Calculated properties

Task: estimate the r2SCAN+rVV10 result for the etch step (*N)2(*NH)SiH + HCl(g) → (*N)(*NH)SiHCl + *NH (HCl breaking the Si-N back bond (to *N)) on β-Si3N4(0001) surface with 6.0 Si-H and 6.0 NH groups per nm² (1.50 nm² cell) (remark: charges from the smooth valence density).
Answer: q_Bader(reacting Si) at the TS 2.88 e, q_Bader(reacting N) at the TS -1.96 e, q_Bader(reacting Cl) at the TS -0.78 e and q_Bader(reacting H) at the TS 0.43 e